Computed values

formula; case; method; remark; upper limit of log10 k∞ (k∞ in s⁻¹) at 200 °C; upper limit of log10 k∞ (k∞ in s⁻¹) at 300 °C; upper limit of log10 k∞ (k∞ in s⁻¹) at 400 °C
gas-phase reaction Ga(NMe2)(OiPr)2 → Ga(NMe2)(OiPr) + OiPr; -; a collision-limit estimate on ωB97M(2)//PBE0-D3(BJ); not checked against measurements; -22.2; -14.8; -9.6
gas-phase reaction P(SiMe3)Cl2 → PCl2 + SiMe3; -; a collision-limit estimate on r2SCAN-D4//PBE0-D3(BJ); not checked against measurements; -9.4; -4.5; -1.0
gas-phase reaction LaFCl2 → LaCl2 + F; -; a collision-limit estimate on CCSD(T)//PBE0-D3(BJ); not checked against measurements; -55.9; -43.2; -34.4
gas-phase reaction SePhCl → SeCl + Ph; -; a collision-limit estimate on r2SCAN-D4//PBE0-D3(BJ); not checked against measurements; -13.2; -7.7; -3.8
the gas-phase reaction MoF2 → MoF + F; -; a collision-limit estimate on CCSD(T)//PBE0-D3(BJ); not checked against measurements; -40.0; -30.2; -23.4
gas-phase reaction ZrH(NMe2)3 → ZrH(NMe2)2 + NMe2; -; a collision-limit estimate on ωB97M(2)//PBE0-D3(BJ); not checked against measurements; -23.1; -15.6; -10.4
the gas-phase reaction Ta(vinyl)Cl4 → TaCl4 + vinyl; -; a collision-limit estimate on CCSD(T)//PBE0-D3(BJ); not checked against measurements; -10.1; -5.1; -1.6
gas-phase reaction Zn(vinyl)Cl → ZnCl + vinyl; -; a collision-limit estimate on r2SCAN-D4//PBE0-D3(BJ); not checked against measurements; -16.9; -10.8; -6.5
gas-phase reaction BH2(NMe2) → BH2 + NMe2; -; a collision-limit estimate on r2SCAN-D4//PBE0-D3(BJ); not checked against measurements; -38.1; -28.1; -21.0
the gas-phase reaction YCp2(NH2) → YCp2 + NH2; -; a collision-limit estimate on ωB97M-V//PBE0-D3(BJ); not checked against measurements; -28.6; -20.4; -14.6
gas-phase reaction TeCl(hmds) → TeCl + hmds; hmds: bis(trimethylsilyl)amido; a collision-limit estimate on ωB97M-V//PBE0-D3(BJ); "not checked against measurements; spin-orbit coupling is treated only roughly"; -8.3; -3.4; 0.0
gas-phase reaction HfCl3(OMe) → HfCl3 + OMe; -; a collision-limit estimate on ωB97M-V//PBE0-D3(BJ); not checked against measurements; -37.3; -27.5; -20.7
gas-phase reaction GeMe3(NEtMe) → GeMe2(NEtMe) + Me; -; a collision-limit estimate on r2SCAN-D4//PBE0-D3(BJ); not checked against measurements; -13.4; -7.9; -4.0
gas-phase reaction GaMe2(GeH3) → GaMe2 + GeH3; -; a collision-limit estimate on r2SCAN-D4//PBE0-D3(BJ); not checked against measurements; -12.7; -7.6; -4.0
gas-phase reaction NbF4I → NbF4 + I; -; a collision-limit estimate on CCSD(T)//PBE0-D3(BJ); not checked against measurements; -5.9; -2.0; 0.8
gas-phase reaction Zn(OAc)2 → Zn(OAc) + OAc; -; a collision-limit estimate on r2SCAN-D4//PBE0-D3(BJ); not checked against measurements; -24.0; -16.3; -10.9
gas-phase reaction MgCp(nPr) → MgCp + nPr; -; a collision-limit estimate on ωB97M(2)//PBE0-D3(BJ); not checked against measurements; -8.4; -3.7; -0.4
gas-phase reaction CdCl → Cd + Cl; -; a collision-limit estimate on CCSD(T)//PBE0-D3(BJ); not checked against measurements; -5.0; -1.7; 0.7
the gas-phase reaction AlCl2(NEt2) → AlCl(NEt2) + Cl; -; a collision-limit estimate on ωB97M-V//PBE0-D3(BJ); not checked against measurements; -38.5; -28.7; -21.9
gas-phase reaction ZnCl(OSiH3) → Zn(OSiH3) + Cl; -; a collision-limit estimate on PBE0-D3(BJ); not checked against measurements; -30.4; -22.2; -16.4
gas-phase reaction [Al(OtBu)3]2 → 2 Al(OtBu)3; -; a collision-limit estimate on ωB97M-V//PBE0-D3(BJ); not checked against measurements; -10.5; -5.0; -1.2
the gas-phase reaction [InH2Cl]2 → 2 InH2Cl; -; a collision-limit estimate on CCSD(T)//PBE0-D3(BJ); not checked against measurements; 3.4; 6.0; 7.7
gas-phase reaction Ge(NMe2)3(OiPr) → Ge(NMe2)2(OiPr) + NMe2; -; a collision-limit estimate on CCSD(T)//PBE0-D3(BJ); not checked against measurements; -14.9; -8.7; -4.4
gas-phase reaction Hf(OMe)3(OiPr) → Hf(OMe)3 + OiPr; -; a collision-limit estimate on r2SCAN-D4//PBE0-D3(BJ); not checked against measurements; -30.8; -21.7; -15.3
the gas-phase reaction Si(tBu)(NMe2)3 → Si(NMe2)3 + tBu; -; a collision-limit estimate on ωB97M-V//PBE0-D3(BJ); not checked against measurements; -16.2; -9.7; -5.1
gas-phase reaction W(CO)5(PF3) → W(CO)4(PF3) + CO; -; a collision-limit estimate on ωB97M-V//PBE0-D3(BJ); not checked against measurements; -3.2; 0.4; 2.9
the gas-phase reaction LaCl3(py) → LaCl3 + pyridine; py: pyridine; a collision-limit estimate on ωB97M(2)//PBE0-D3(BJ); not checked against measurements; 3.1; 5.7; 7.6
gas-phase reaction SnH2Me2 → SnH2Me + Me; -; a collision-limit estimate on r2SCAN-D4//PBE0-D3(BJ); not checked against measurements; -10.7; -5.6; -2.1
gas-phase reaction Rh(CO)3(NO) → Rh(CO)3 + NO; -; a collision-limit estimate on ωB97M(2)//PBE0-D3(BJ); not checked against measurements; -1.7; 1.9; 4.5
gas-phase reaction Cu(tfac)2 → Cu(tfac) + tfac; tfac: trifluoroacetylacetonato; a collision-limit estimate on PBE0-D3(BJ); not checked against measurements; -13.3; -7.3; -3.0
the gas-phase reaction B(NiPr2)3 → B(NiPr2)2 + NiPr2; -; a collision-limit estimate on PBE0-D3(BJ); not checked against measurements; -18.1; -10.9; -5.9
gas-phase reaction BF3 → BF2 + F; -; a collision-limit estimate on ωB97M-V//PBE0-D3(BJ); not checked against measurements; -60.8; -47.0; -37.4